First-principles data

According to r²SCAN, Pb2Sn2Se2TeS (Pmm2, #25) (remark: doubtful: the cell and its end members may not have kept one structure) has a formation energy referenced to the Pmm2 phases of PbSnSeTe and PbSnSeS of 16.54 meV per atom.